TiNi4Ag in F-43m (at 10 GPa) was studied in DFT (PBEsol), where its power reflection coefficient at 589 nm equals 61.09 %, its refractive index at 589 nm equals 2.999, its 589 nm extinction coefficient equals 3.853, its refractive index at 193 nm equals 0.954 and its 193 nm extinction coefficient equals 1.882.
Within HSE06+D3(BJ), Cl1 H2 La1 in R3̄m is found to have a theoretical Eg of 3.18 eV.
Ge1 Mg1 Se3 Zn1 in P3m1 (under 1.5 GPa pressure) was studied in r²SCANh, where its V/N equals 20.1 Å³/atom.
C₂H₇N₃O₂ in P1̄ (under 3 GPa pressure) was studied in rev-vdW-DF2 (remark: doubtful), where its direction-averaged hole mass mh (harmonic mean) equals 2.877 m_e.
Within DFT (PBEsol), In1 Mo3 O9 in P6mm is found to have a mean density of states in a window of roughly ±0.4 eV centred on EF of 0.333 states/eV per atom, a spin polarization ratio near the Fermi energy of 11.27 % and a maximum local spin moment of 0.167 μ_B.
Within DFT (PBEsol), Na1 O2 V1 in P2/c is found to have a magnetic moment per atom of 0.00 μ_B/atom.
Bi1 In1 Se2 in C2/c was studied in DFT (PBEsol), where its V/N equals 27.8 Å³/atom.
C8H7PO2 in P21 was studied in r²SCAN+D3(BJ), where its V/N equals 10.7 Å³/atom.
Within DFT (r2SCAN), Al2 Ca2 In1 S8 V1 in P4̄2m is found to have a V/N of 23.1 Å³/atom.
Within HSE06+D3(BJ), S1 Se7 Sn3 Ti1 in P3m1 is found to have a theoretical Eg of 0.76 eV.
Ca1 Cu2 O3 in Pmmn ((001) biaxial strain, ε∥ = +1%, ε⊥ = 0) was studied in MGGAC, where its mean density of states in a window of roughly ±0.4 eV centred on EF equals 0.288 states/eV per atom.
Within DFT (PBEsol), Al4 Ba1 in I4/mmm is found to have a V/N of 22.9 Å³/atom.
Within MS1, Ni3 P1 Sr4 in Pmm2 is found to have a mean density of states in a window of roughly ±0.2 eV centred on EF of 0.528 states/eV per atom.
Within DFT (r2SCAN), In3B3As4Sb2 in P3m1 is found to have a heat of formation of 0.25 eV atom⁻¹.
Within r²SCAN+D3(BJ), TaWMoS6 in Cm (-1% biaxial strain in the (001) plane) is found to have a longest Ta–neighbour distance in the first coordination sphere of 2.458 Å and an εzz (z normal to the (001) plane) of 0.284 %.
Ca3Ag2Sn2As4 in P-3m1 was studied in r²SCAN+rVV10, where its mean density of states in a window of roughly ±0.4 eV centred on EF equals 0.133 states/eV per atom.